At the r²SCAN level, Co2Nb2Ti3 [C2/m] shows an orbital-resolved DOS at EF for Ti 3d (eV⁻¹ per Ti atom) of 0.60, an orbital-resolved DOS at EF for Nb 4d (eV⁻¹ per Nb atom) of 0.56 and an orbital-resolved DOS at EF for Co 3d (eV⁻¹ per Co atom) of 0.33.
According to r²SCAN, HfRhTi4 [C2/m] has an orbital-resolved DOS at EF for Hf 5d (eV⁻¹ per Hf atom) of 0.48, an orbital-resolved DOS at EF for Ti 3d (eV⁻¹ per Ti atom) of 0.84 and an orbital-resolved DOS at EF for Rh 4d (eV⁻¹ per Rh atom) of 0.17.